formula	space group	case	method	remark	result
orthorhombic Cr3B4	Immm, orthorhombic	external pressure of 12 GPa	LDA	-	density of states within about 0.2 eV of the Fermi level 0.618 states/eV per atom
orthorhombic TiRh2B4	Immm, orthorhombic	-	BLYP	doubtful	density of states within about 0.2 eV of the Fermi level 0.341 states/eV per atom
cubic TbCo4Au	F-43m, cubic	-	PBEsol+DMFT	-	largest lasting moment of a d shell in the paramagnet 0.845 μB; largest instantaneous moment of a d shell 1.596 μB; mass enhancement of the quasiparticles 2.544
tetragonal ordered PbS0.4Se0.2Te0.4	I4mm, tetragonal	external pressure of 2 GPa	vdW-DF-cx	-	calculated smallest direct gap 0.208 eV